DFT results

Formula, System, Functional, Remark, Activation barrier [eV], Reverse barrier (from the adsorbed products) [eV]
otherwise H-saturated Ge(001)(2×1), "reaction Ga(CH3)2* + H* → GaCH3* + CH4(g) (elimination from an adsorbed fragment; the group's CH3 leaves with the other site's H) at neighbouring atoms of two dimers in one row (Ge-Ga(CH3)2 and Ge-H), 2.56 nm² simulation cell", ωB97M-V//r²SCAN+rVV10, not checked against measurements, 2.00, 1.63